Computed values

Crystal & Space group & Functional & Result \\
\hline
ZrV2Al4 & I4/mmm & r²SCAN & elongation of the equilibrium shape 1; flatness of the equilibrium shape 1.082; share of the equilibrium shape on its main form of face 36 %; mean surface energy of the equilibrium shape 2.02 J/m²; formation energy of a 5 nm particle -0.219 eV per atom; sphericity of the equilibrium shape 0.97 \\
Sc$_8$C$_3$N & No. 166 & r²SCAN & elongation of the equilibrium shape 1; flatness of the equilibrium shape 1.177; mean surface energy of the equilibrium shape 1.25 J/m²; formation energy of a 5 nm particle -0.609 eV per atom \\